Computed values

Within the study of a defect (r2SCAN, against HSE06's band edges), W on the Zn site in zinc beryllium selenide (Zn3BeSe4) (P-43m, No. 215) is found to have a defect's formation energy in mid-gap, under the growth that favours it of 3.79 eV.
Within r2SCAN meta-GGA, the Tm-Fe-Al compound TmFe2Al (P63/mmc, No. 194) is found to have a volume of 15.9 Å³ per atom.